DFT results

Within DFT-PBE, Au (Fm-3m, No. 225) is found to have a DOS within ~0.4 eV of EF of 0.328 states/eV per atom. Within DFT-PBEsol, antifluorite Li2Se (Fm-3m) is found to have a lowest Γ-point phonon frequency excluding acoustic modes (imaginary reported as negative) of 285.3 cm⁻¹, a directionally averaged lattice thermal conductivity κL at 300 K of 10.75 W/mK and an average lattice thermal conductivity of the isotopically pure crystal at 300 K of 11.74 W/mK.